| crystal | theory | result |
|---|---|---|
| In₀.₅Al₀.₅As₀.₃₁₂₅Sb₀.₆₈₇₅–GaSb heterointerface grown on GaSb(001) | HSE06+SOC | conduction band lineup (GaSb measured from In₀.₅Al₀.₅As₀.₃₁₂₅Sb₀.₆₈₇₅) -0.086 eV; valence band lineup (In₀.₅Al₀.₅As₀.₃₁₂₅Sb₀.₆₈₇₅ measured from GaSb) -0.280 eV; theoretical energy gap of In₀.₅Al₀.₅As₀.₃₁₂₅Sb₀.₆₈₇₅ 0.956 eV; theoretical energy gap of GaSb 0.589 eV |
| cubic YN (100)/tetragonal Si₃Ge (110) [diamond structure (100)] | r2SCAN+rVV10 | separation work 1.68 J/m2; minimum interfacial distance 1.80 Å; dipole potential step across the interface -2.08 eV |
| tetragonal HfO₂ (001) grown on tetragonal Cu₂ZnSnSe₄ (001) | r2SCAN+rVV10 with HSE06 band edges | valence band lineup (HfO₂ measured from Cu₂ZnSnSe₄) -3.81 eV; conduction band lineup (HfO₂ measured from Cu₂ZnSnSe₄) 1.73 eV |
| Im-3m W(111) on R-3c FeBO3(0001) | r2SCAN+rVV10 | minimum interfacial distance 2.02 Å; dipole potential step across the interface -2.13 eV |